C adatom on CsCl-type RhAl(110), one per surface cell (100 Å² surface cell) was studied in r²SCAN (remark: not checked against measurements; a wider cell would probably scatter more), where its k∥-conserving fraction of electron reflection equals 0.70 and its proportion of electrons scattered into another band on reflection equals 0.18. fcc Rh(110) dosed at random with O to 8.2 atoms/nm² and then annealed (mean of 2 samples, 123 Å² surface cell) was studied in r²SCAN (remark: not checked against measurements), where its k∥-conserving fraction of electron reflection equals 0.37 and its proportion of electrons scattered into another band on reflection equals 0.47. CsCl-type IrAl(110) with surface roughness modeled by 0.75 monolayer of host atoms added at random lattice positions (mean of 2 samples, 101 Å² surface cell) was studied in r²SCAN (remark: not checked against measurements; a wider cell would probably scatter more), where its k∥-conserving fraction of electron reflection equals 0.77 and its proportion of electrons scattered into another band on reflection equals 0.12. fcc Al(111) with one adsorbed Ta atom per cell (111 Å² surface cell) was studied in r²SCAN (remark: not checked against measurements), where its k∥-conserving fraction of electron reflection equals 0.49 and its proportion of electrons scattered into another band on reflection equals 0.07. Within r²SCAN, bcc Mo(110) roughened by 0.5 monolayer of its own atoms on random lattice sites and then with 3.6 Cl atoms per nm², deposited at random and annealed (mean of 2 samples, 112 Å² surface cell) (remark: not checked against measurements) is found to have a k∥-conserving fraction of electron reflection of 0.27 and a proportion of electrons scattered into another band on reflection of 0.46. Within r²SCAN, Si-terminated C54 TiSi2(010) with 8.0 O atoms per nm², deposited at random and annealed (mean of 2 samples, cut with its top layer 0.72 Å above the next (Ti) layer, 163 Å² surface cell, with a the shortest axis and c the longest) (remark: not checked against measurements; the bare face reconstructs in this cell) is found to have a k∥-conserving fraction of electron reflection of 0.37 and a proportion of electrons scattered into another band on reflection of 0.49. thin melt-and-quench MoO₂ overlayer on the (211) surface of bcc Mo (layer of 41 atoms per nm², mean of 2 samples, 146 Å² surface cell) was studied in r²SCAN (remark: not checked against measurements; a learned potential made the layer; a lower electronic state was found but not used), where its k∥-conserving fraction of electron reflection equals 0.39 and its proportion of electrons scattered into another band on reflection equals 0.37. Within r²SCAN, fcc Cu(111) dosed at random with O to 12.4 atoms/nm² and then annealed (mean of 2 samples, 89 Å² surface cell) (remark: not checked against measurements; some of the deposited atoms didn't stay) is found to have a k∥-conserving fraction of electron reflection of 0.32 and a proportion of electrons scattered into another band on reflection of 0.00. Within r²SCAN, Al-terminated CsCl-type RuAl(100) with one adsorbed N atom per cell (142 Å² surface cell) (remark: not checked against measurements; a wider cell would probably scatter more) is found to have a k∥-conserving fraction of electron reflection of 0.77 and a proportion of electrons scattered into another band on reflection of 0.13. Within r²SCAN, D019 Al3Y(0001) with 8.0 O atoms per nm², deposited at random and annealed (mean of 2 samples, 137 Å² surface cell) (remark: not checked against measurements) is found to have a k∥-conserving fraction of electron reflection of 0.45 and a proportion of electrons scattered into another band on reflection of 0.42. Within r²SCAN, Ti/CoSi₂(111), Si-terminated, CaF2-type substrate, one adsorbed Ti atom per cell (cut with its top layer 0.77 Å above the next (Co) layer, 147 Å² surface cell) (remark: not checked against measurements) is found to have a k∥-conserving fraction of electron reflection of 0.67 and a proportion of electrons scattered into another band on reflection of 0.47. Cl adatom on CsCl-type ScAl(110), one per surface cell (128 Å² surface cell) was studied in r²SCAN (remark: not checked against measurements; the bare face reconstructs in this cell), where its k∥-conserving fraction of electron reflection equals 0.87 and its proportion of electrons scattered into another band on reflection equals 0.04. Within r²SCAN, MnP-type NiSi(010) with 7.9 C atoms per nm², deposited at random and annealed (mean of 2 samples, 114 Å² surface cell) (remark: not checked against measurements) is found to have a k∥-conserving fraction of electron reflection of 0.48 and a proportion of electrons scattered into another band on reflection of 0.49. L12 Al3Li(111) with a flat, clean surface (111 Å² surface cell) was studied in r²SCAN (remark: not checked against measurements), where its k∥-conserving fraction of electron reflection equals 1 and its proportion of electrons scattered into another band on reflection equals 0.36. θ-CuAl₂(110) (Al-term.) + 1 H(ads) per cell (cut with its top layer 1.35 Å above the next (Al) layer, termination variant 1, 163 Å² surface cell) was studied in r²SCAN (remark: not checked against measurements), where its k∥-conserving fraction of electron reflection equals 0.93 and its proportion of electrons scattered into another band on reflection equals 0.19. Within r²SCAN, CsCl-type NiAl(110) + 4.3 Cl/nm² (random deposition, annealed) (mean of 2 samples, 93 Å² surface cell) (remark: not checked against measurements) is found to have a k∥-conserving fraction of electron reflection of 0.54 and a proportion of electrons scattered into another band on reflection of 0.12.